Within r2SCAN meta-GGA, vacancy-mediated Bi diffusion in hexagonal TaSi2 [P6222] (on Si's site, paired with a vacancy of Si) is found to have a Bader charge of Bi (at the transition state) of -0.31 e, a magnetic moment of Bi (at the transition state) of 0 μB, a relaxation volume (at the transition state) of 13.3 Å³, a shortest Bi-Si distance (at the transition state) of 2.68 Å and a shortest Bi-Ta distance (at the transition state) of 2.74 Å.